Calculations on Hf_Ti-doped TiO2 anatase (I41/amd) at 6.25% Ti-site occupancy (1.8×10^21 cm^-3) (neutral dopants in a periodic supercell, undoped r2SCAN lattice parameters, without SOC) with r2SCAN meta-GGA (remark: not checked against measurements) yield a doped-to-undoped conduction band velocity ratio at the filling level for one electron per dopant, corrected for supercell band folding of 1.02, a retained spectral weight (unfolded conduction band, at the level for 1 electron/dopant) of 92 %, a fraction of conduction-band weight on hafnium at the level one electron per dopant would fill to of 0.4 % and a contribution of the replaced host atom to the conduction band before doping, at the Fermi level for one electron per dopant of 6.0 %. Calculations on 3C-SiC (F-43m) with In on 3.7% of the C sites (1.8×10²¹ cm⁻³) (periodic array of neutral dopants, at the undoped r2SCAN lattice, no spin-orbit coupling) with HSE06 on r²SCAN geometries (remark: this method missed its lab check; dopant states pin the Fermi level, so the carrier count is an estimate) yield a calculated bandgap shift upon doping, measured between the host-like band edges of 0.246 eV. Calculations on V_O–H complex with a single H in low-density a-InGaZnO4 (density 5.24 g/cm³) (average of 3 sites, each surrounded by 2 In + 2 Zn) with HSE06 hybrid DFT (remark: a learned potential made the glass; not checked against measurements) yield a min. single-hop energy barrier for hydroxyl formation from H bound to metal, charge state +1 of 1.18 eV. With HSE06-D3(BJ), we obtain for the band of the bend of NH bonded to three Al (the 4th highest in wavenumber of 4 such; one mode per cell) at the reacting site after the step N-H* + HfCl4 → N-HfCl3* + HCl on AlN(10-10) with 1 ML NH2 atop surface Al and 1 ML H atop surface N (one per site) (simulation cell of 0.9 nm²) (remark: the product may have lower forms) an ω_harm of 947 cm⁻¹.